DFT results

| crystal | symmetry | lab value | functional | result |
|---|---|---|---|---|
| K2Ca7 | P-3m1 | - | r²SCAN+rVV10 | mass per unit volume 1.40 g/cc; crystal binding energy relative to isolated atoms 1.88 eV per atom; density of states at the Fermi energy 0.635 per eV per atom |
| W5Si3 | P4/nmm | W5Si3 (I4/mcm): density 14.4 g/cm³ (298 K) | r2SCAN | mass per unit volume 14.36 g/cc; ΔE vs. competing phases 9 meV per atom; crystal binding energy relative to isolated atoms 6.90 eV per atom; density of states at the Fermi energy 0.21 per eV per atom |